Computed values

SnPt5Sb (P4/mmm) by HSE → B_0 200 GPa
MgZnSSe (R3m), at 0.5 GPa by HISS → calculated smallest valence-to-conduction band gap at the same k-point 3.209 eV
AuCuTlRbI4 (C2), uniaxially strained by -0.5% along [100] by HSE12s (remark: without LO-TO splitting) → top zone-centre optical mode 237 cm⁻¹
Ga4In2NP4As (P1), +1% isotropic strain within the (100) plane by PET-OMAD-S+D3(BJ) (machine-learned potential) → volume per atom 20.0 Å^3/atom
KCsH2Cl4 (I422) by DFT-LDA → single-crystal elastic constant C13 14.35 GPa, single-crystal elastic constant C33 26.03 GPa, single-crystal elastic constant C44 6.29 GPa, Poisson's ratio (Voigt–Reuss–Hill average) 0.364
Au2AgTeSe3I (Cm), uniaxially strained by -1.5% along [001] by GGA-PBEsol → strain-induced change in total energy 0.112 meV per atom, uniaxial normal stress (compression negative) -0.081 GPa
AlB3As4 (R3m) by HSE → calculated smallest valence-to-conduction band gap at the same k-point 1.664 eV
InB3N3P (R3m) by DFT-LDA → calculated smallest valence-to-conduction band gap at the same k-point 0.331 eV